Calculations on B on Zr's site in amorphous Zr41Si11N48 (mean over sites) with PBEsol on r²SCAN geometries (remark: not checked against measurements; a learned potential made the glass; some hops differ from the host atom's; some hops don't start from their lowest state; sites were chosen for an easy hop of the host's atom) yield a binding energy to a neighbouring Zr vacancy (positive if they attract) of -0.04 eV and an activation energy of the vacancy hop relative to Zr's own (barrier difference less binding) of -0.87 eV.